Computed values

Within rVV10, triclinic Sn₃PtS₄Se₂Te₂ (P1) is found to have a formation energy per atom of -0.35 eV/atom.